PBEsol run on Hg1 Se1 (space group R3m, no. 160), phosphorus on the selenium site, doped at 1 in 16, biaxially strained by -1.2% in the (111) plane finished: a-axis lattice constant = 4.294 Å, c-axis lattice parameter = 10.66 Å, doped-site bond distance d_avg, averaged over the 4 nearest neighbours = 2.444 Å, volumetric strain based on volume per atom = -0.770 %
PBEsol run on pyrite-type PdSe2, gold on the palladium site, substituted fraction x = 1/8 finished: a-axis lattice constant = 6.187 Å, doped-site bond distance d_avg, averaged over the 6 nearest neighbours = 2.680 Å, volumetric strain based on volume per atom = 1.700 %
r2SCAN run on C2 N1 Ta1 Zr2 (space group I4/mmm, no. 139) finished: a-axis lattice constant = 3.258 Å, c-axis lattice parameter = 13.73 Å
PBE+D3(BJ) run on MgPbO2 (space group P4mm) finished: a-axis lattice constant = 3.998 Å, c-axis lattice parameter = 4.198 Å
r2SCAN run on chalcopyrite CdSiAs2 (space group I-42d, no. 122), indium on the cadmium site, substituted fraction x = 1/8 finished: a-axis lattice constant = 5.956 Å, c-axis lattice parameter = 10.90 Å, doped-site bond distance d_avg, averaged over the 4 nearest neighbours = 2.672 Å, volumetric strain based on volume per atom = 0.772 %
PBE run on TaNb3Al12 (space group Pmmm), Ti substituting for Nb (site 2 of 2), 1 in 6 finished: a-axis lattice constant = 3.851 Å, b-axis length = 7.701 Å, c-axis lattice parameter = 8.621 Å, doped-site bond distance d_avg, averaged over the 12 nearest neighbours = 2.821 Å, volumetric strain based on volume per atom = -0.031 %
PBE run on Sn3S2Se4, Fe substituting for Sn (next to 3 S and 3 Se) in a sheet, 1 in 9 finished: a-axis lattice constant = 3.782 Å, b-axis length = 19.63 Å, height difference Δz between the highest and lowest atoms = 3.304 Å, doped-site bond distance d_avg, averaged over the 6 nearest neighbours = 2.409 Å, areal strain based on area per atom = -1.833 %
PBE run on Mg3 O5 Zn2 (space group R-3m, no. 166), gallium on the magnesium site (site 1 of 2), substituted fraction x = 1/12 finished: a-axis lattice constant = 3.043 Å, c-axis lattice parameter = 37.37 Å, doped-site bond distance d_avg, averaged over the 6 nearest neighbours = 2.092 Å, volumetric strain based on volume per atom = 1.577 %
PBE+D3(BJ) run on S1 Se7 W4 (space group P3m1, no. 156), bismuth on the selenium site (site 2 of 7), substituted fraction x = 1/21 finished: a-axis lattice constant = 3.262 Å, c-axis lattice parameter = 25.77 Å, doped-site bond distance d_avg, averaged over the 3 nearest neighbours = 2.894 Å, volumetric strain based on volume per atom = 1.257 %
r2SCAN run on pyrite-type CdS2, selenium on the sulfur site, substituted fraction x = 1/16 finished: a-axis lattice constant = 6.371 Å, average distance from the impurity site to its closest neighbour = 2.217 Å, volumetric strain based on volume per atom = 1.043 %
PBEsol run on β-Si3N4 (space group P63/m), Ge substituting for N (site 1 of 2), 1 in 16 finished: a-axis lattice constant = 7.869 Å, c-axis lattice parameter = 2.904 Å, doped-site bond distance d_avg, averaged over the 3 nearest neighbours = 2.172 Å, volumetric strain based on volume per atom = 6.180 %
PBEsol run on Ta2C, (10-10) film, about 8 Å thick finished: a-axis lattice constant = 3.097 Å, b-axis length = 4.925 Å, mean nearest-neighbour (NN) spacing = 2.137 Å, height difference Δz between the highest and lowest atoms = 6.700 Å